Computed values

compound; symmetry; system; theory; remark; isotropic part of the ¹⁷O hyperfine tensor [MHz]; ¹⁷O dipolar hyperfine coupling T (A∥ = a_iso + 2T) [MHz]; integrated spin magnetization in the atom's Voronoi volume [electrons]
α-quartz SiO2; P3221; Ir on Si's site, charge -3, spin 1, about C1 symmetry, nucleus: O with 1 Si at 1.69 Å and 1 Ir at 1.91 Å, part of the defect, 1.91 Å from the atom with the most spin; PBEsol on HSE06 geometries; the ground state is unsure; -5.81; -15.5; 0.236